Simulation summary

r2SCAN predicts that an O vacancy near the interface of amorphous Al2O3 on ZnO(11-20) (5.6 Å into the ZnO from interface 2, at a site bonded to 4 Zn) (remark: one site in one model; the same calculation in HSE06 missed its lab check) has an E(+2/0) − EV, with EV of ZnO of 0.67 eV.